We ran HSE06 on SrP2TeO8 (P21/c) and found that its calculated direct gap Eg^dir is 5.81 eV, its calculated Eg^SOC is 5.68 eV and its calculated minimum direct band gap with spin-orbit coupling is 5.68 eV.
When tetragonal BaCu2O4 (No. 88) is calculated with GW (G0W0 from r2SCAN), the calculated E_gap is 1.87 eV.
We ran r2SCAN on monoclinic YIr6B5 (No. 12) and found that its D(EF) with spin-orbit interaction is 0.24 per eV per atom and its cohesive energy including spin-orbit coupling is 6.60 eV atom⁻¹.
We ran r2SCAN+rVV10 on tetragonal Cu2WS4 (No. 111) and found that its modulus of elasticity in shear is 19.1 GPa, its Young's modulus is 47.2 GPa, its Poisson's ratio is 0.23, its ρ_calc is 4.85 g/cm^3, its bulk modulus under hydrostatic loading is 22.9 GPa and its universal anisotropy index A^U is 3.6.
We ran r2SCAN on monoclinic Ba2MgGa2 (No. 12) and found that its absorptive part ε2 of the interband dielectric function averaged from 800 to 2500 nm is 25.
We ran r2SCAN+rVV10 on monoclinic C14H10N2O4W (No. 15) and found that its avg. Bader vol. (N) is 12.5 Å³, its avg. Bader vol. (H) is 6.2 Å³, its avg. Bader vol. (W) is 13.1 Å³, its avg. Bader vol. (C) is 11.0 Å³ and its avg. Bader vol. (O) is 19.6 Å³.
We ran r2SCAN on hexagonal Pd5AuSn3 (No. 193) and found that its calculated Eg^SOC is 0.00 eV.
When tetragonal AgNiTe (No. 129) is calculated with HSE06, the calculated E_gap is 0.00 eV.
When monoclinic CrFe5Ni6 (No. 12) is calculated with r2SCAN, the avg. Bader vol. (Cr) is 10.1 Å³, the avg. Bader vol. (Fe) is 10.8 Å³ and the avg. Bader vol. (Ni) is 11.9 Å³.
We ran r2SCAN on Ba3Au3Zn2 (Cmcm) and found that its Drude plasma energy ħΩ_p is 2.48 eV, its root-mean-square Fermi velocity is 3.23 ×10⁵ m/s, its electrical resistivity times electron MFP is 29.3 ×10⁻¹⁶ Ω m², its lowest plasma frequency ωp is 2.24 eV, its maximum Drude plasma frequency is 2.74 eV and its ρ × λ (best axis) is 26.3 ×10⁻¹⁶ Ω m².
We ran r2SCAN on trigonal WCrAl (No. 156) and found that its calculated E_gap is 0.00 eV.
When tetragonal Ni5Zn2Ga (No. 139) is calculated with r2SCAN, the reflectivity (450 nm) is 48 %, the reflectivity (550 nm) is 59 %, the reflectivity (633 nm) is 64 % and the reflectivity (650 nm) is 65 %.
When monoclinic GaWMoO6 (No. 7) is calculated with HSE06, the calculated direct gap Eg^dir is 1.22 eV.
We ran r2SCAN on monoclinic Tb2CuB8O16 (No. 14) and found that its local magnetic moment on Cu excluding 4f moments is 0.71 μ_B.
When GaAl5 (P-3m1) is calculated with r2SCAN, the real part of the relative permittivity at 633 nm is -57 and the ε″(633 nm) is 31.
When monoclinic Cs4B2S5 (No. 8) is calculated with r2SCAN+rVV10, the me* is 0.82 m0.